Simulation summary

Formula; Symmetry; Method; Lowest q = 0 optical vibrational frequency among the two magnetically ordered states [cm^-1]; Zone-center phonon frequency shift due to spin-phonon coupling [cm^-1]
Na2NiF5; P4/m, tetragonal; r²SCAN+U; 58; 49
gamma-manganese dioxide; C2/m, monoclinic; r²SCAN+U; 100; 38
ilmenite-type NiMnO3; -; r²SCAN+U; 196; 26
BaSm2NiO5; Immm, orthorhombic; r²SCAN+U; 10; 76